DFT results

formula	space group	theory	remark	formation energy [eV atom⁻¹]
La5C	R-3m	DFT-r2SCAN	-	-0.1
CsSnS3	P-1	PET-OMat-S (machine-learned potential)	-	-0.7
Rb3K3TeS2Se3	R3	DFT-PBEsol	-	-0.9
SrAg2Se2	P-3m1	RPA@r2SCAN	-	-1.0
CaCd2La	Fm-3m	DFT-r2SCAN	-	-0.4
CoCuPt8	Cmmm	DFT-HSE06	doubtful	-0.2
Zr4PtAg	P4/mmm	DFT-r2SCAN	-	-0.4
KCl3	R-3m	MACE-MPA-0+D3(BJ) (machine-learned potential)	-	-1.2
HfTiSe4	C2/m	r2SCAN+rVV10	-	-1.4
Ti2MoAlN2	Imm2	DFT-PBEsol	-	-0.9
B5N2P2As	Cm	SevenNet-l3i5 (machine-learned potential)	doubtful: it relaxed to a cell whose proportions differ from the given one's by over 8%	-0.2
ZrAg5	P4/mmm	SCAN	doubtful: it includes the strain energy of another functional's geometry	0.0
NaTlAg2Te2	P-3m1	DFT-PBEsol	-	-0.3
Zr2O	P-31m	SevenNet-0 (machine-learned potential)	-	-1.8
Sc4La3BiO12	P1	MACE-MPA-0 (machine-learned potential)	-	-3.4
HfRuIrAl	F-43m	DFT-HSE06	-	-1.2